crystal & space group & case & method & remark & result & experimental value \\
\hline
GeBi$_{2}$S$_{2}$Te$_{2}$ & - & chlorine at the sulfur position (6-fold site) in a sheet, site fraction 1/8 & PBE & doubtful & net spin magnetic moment per cell 0.000 Bohr magnetons; largest on-site spin moment 0.000 Bohr magnetons & - \\
MnCoSb$_{6}$ & C2/m & neutral vacant antimony site (site 1 of 4), pure-element reservoirs, 32-atom supercell & MACE-MPA-0 (machine-learned potential) & - & formation energy 2.09 eV & - \\
face-centered cubic Pt & - & - & optB88-vdW & - & bulk modulus 245 GPa & bulk modulus 277 GPa (isothermal) \\
SrPt2 & Fd-3m & Ga substituting for Pt, 1 in 16 & PET-OMat-S (machine-learned potential) & - & substitution energy 0.12 eV & - \\